PBE+D3 gives LiInPCl (space group R3m) (P = 4 GPa) an average volume per atom of 19.8 Å³ per atom.

DFT-PBEsol gives SrCaRu₂O₆ (space group I-42m) (under biaxial strain of +1% in the (001) plane) a near-Fermi-level density of states (DOS, window half-width ≈ 0.2 eV) of 0.764 states/eV per atom, an electron spin polarization in an energy window around EF of -21.80 %, a max. atomic spin moment ms of 0.569 μB, a total energy per atom referenced to zero strain of 1.398 meV atom⁻¹ and an average in-plane stress (σxx + σyy)/2 (tensile > 0) of 0.019 GPa.

DFT-PBEsol predicts that RbIn3Se2 (space group P6/mmm) (remark: doubtful) has a unit cell dimension a of 6.394 Å.

PET-OMat-S+D3(BJ) (machine-learned potential) gives LuCuBiI (space group P3m1) a lowest optical phonon frequency at Γ (imaginary shown as negative) of 29.78 cm-1.

DFT-PBE gives BeLa2P2Te (space group P-6m2) a unit cell dimension a of 4.595 Å, a c lattice constant of 10.56 Å, a D_calc of 4.098 g cm⁻³ and an avg. NN distance rNN of 2.524 Å.

DFT-PBEsol predicts that Ag₂PdSn (space group Pm) (under biaxial strain of -1.5% in the (100) plane) has a near-Fermi-level density of states (DOS, window half-width ≈ 0.2 eV) of 0.346 states/eV per atom, a total energy per atom referenced to zero strain of 4.204 meV atom⁻¹ and an average in-plane stress (σxx + σyy)/2 (tensile > 0) of -2.601 GPa.

PBE0@PBE predicts that MgCdSSe (space group P3m1) has a calculated smallest valence-to-conduction band gap at the same k-point of 3.369 eV.

DFT (LDA) gives Li₂TiTa (space group Pmm2) a calculated band gap Eg of 0.00 eV.

DFT-PBEsol predicts that B₄N₃P (space group Pmm2) (under uniaxial strain of +2.4% in the [010] direction) has a near-Fermi-level density of states (DOS, window half-width ≈ 0.2 eV) of 0.014 states/eV per atom, a total energy per atom referenced to zero strain of 7.650 meV atom⁻¹ and a uniaxial stress (tension positive) of 14.06 GPa.

When SrSe (Fm-3m) is measured, the formation enthalpy is -385.8 kJ/mol (298 K). PBE+D3 gives rock-salt SrSe (space group Fm-3m) a formation energy per atom of -2.11 eV atom⁻¹.

r2SCAN+rVV10 predicts that HfTi₄Se₁₀ (space group P-3m1) has a near-Fermi-level density of states (DOS, window half-width ≈ 0.4 eV) of 0.230 states/eV per atom.

RPBE gives TaNbN₂ (space group Pmma) (under uniaxial strain of +1% in the [010] direction) an average volume per atom of 11.1 Å³ per atom.

Measurements on unstrained AlSb (zincblende, F-43m) find a smallest direct gap of 2.3 eV (0 K, at zone centre). WC gives wurtzite AlSb (sheared by +4.5% between the [1-100] and [0001] axes) a calculated smallest valence-to-conduction band gap at the same k-point of 0.847 eV.

rSCAN gives cubic double perovskite Sr₂GaSbO₆ (under biaxial strain of +1% in the (110) plane) (remark: doubtful) a direction-averaged hole mass mh (harmonic mean) of 0.998 m_0.

HSE06@PBE gives Li₈HfO₆ (space group R-3) a calculated band gap Eg of 7.20 eV.

SevenNet-0 (machine-learned potential) predicts that W₄N₃ (space group I4/mmm) has an average volume per atom of 11.3 Å³ per atom.